Calculated properties

compound; system; theory; remark; total energy with respect to the R3m structure [meV per atom]
wurtzite carborundum; input structure: wurtzite (B4); WC; doubtful: it includes the strain energy of another functional's geometry; 3.16